DFT results

When a normal Si-O bond close to the Si(001)/HfSiO4 interface (0.1 Å into the Si from interface 1, the upper (001) face of Si against HfSiO4, total charge 0, reaction: Si-O + HF → Si-F + H-O) is calculated with r2SCAN + transition-state theory with a kT/h prefactor (remark: one path at one site in one model; not checked against measurements), the log10(k_f/s⁻¹) with zero-point energy correction at 125 °C is -8.1 and the log10(k_f/s⁻¹) with zero-point energy correction at 400 °C is 0.7.